DFT results

Q: What does r2SCAN+SOC give for a Ba2MgSr8(110) slab in No. 12 (film 12.1 angstroms in thickness) (remark: doubtful: it includes the strain energy of another functional's geometry)?
A: The surface energy σ is 0.4 J m⁻².

Q: What does DFT (r2SCAN) give for a (100) film of RuZn3 (about 7 Å thick, with Cd for the outermost Zn) (remark: doubtful)?
A: The work function is 4.4 eV.

Q: What does mBEEF give for a MgPdSr(100) slab in No. 62 (film 15.0 angstroms in thickness)?
A: The work function is 3.6 eV.

Task: estimate the r2SCAN+D3(BJ) result for a two-dimensional (2D) nanosheet of HfSe6Ta2 in No. 12 (2-layer).
Answer: mean density of states in a window of roughly ±0.2 eV centred on EF 0.490 states/eV per atom

Task: estimate the MACE-MPA-0 (machine-learned potential) result for Ir11PdTa4 in No. 123 (pair in the middle configuration).
Answer: defect–defect interaction energy (negative if attractive) 0.028 eV

Q: What does PET-MAD-S 1.6 (machine-learned potential) give for a Nb2TaW8(110) slab in No. 12 (film 9.3 angstroms in thickness)?
A: The surface energy σ is 3.7 J m⁻².

Q: What does HSE06+D3 give for a two-dimensional (2D) nanosheet of Hf2S3Se in No. 11 (2-layer)?
A: The calculated minimum direct band gap is 1.702 eV.

Task: estimate the DFT-PBEsol result for the (110) surface of Ba2PoMnO6 in Fm-3m (8.7 Å film) (remark: not the ground state).
Answer: work function 4.0 eV

Q: What does hybrid DFT (HSE06) give for the (11-20) surface of AuCuSn2 in R-3 (7.3 Å film) (remark: doubtful)?
A: The mean density of states in a window of roughly ±0.2 eV centred on EF is 0.477 states/eV per atom.

Task: estimate the PET-MAD-S 1.6 (machine-learned potential) result for a Ga2IrSc(110) slab in No. 63 (film 11.5 angstroms in thickness).
Answer: surface energy σ 2.0 J m⁻²

Q: What does hybrid DFT (HSE06) give for an AsCaZn(010) slab in No. 12 (film 10.5 angstroms in thickness)?
A: The calculated VBM–CBM gap is 0.9 eV.

Task: estimate the DFT-PBEsol result for Al4Pd5Ta in No. 123.
Answer: atomic volume 14 Å3/atom